Computed values

crystal	space group	case	theory	result
CaNi4P3	P4/mmm	(102) surface	RPBE	E$_{ads}$ of CO (RPBE) -1.11 eV
trigonal As2 Bi4 Se3 (0001)	P$\bar{3}$m1	-	r²SCAN+rVV10	surface energy γ 0.16 J/m2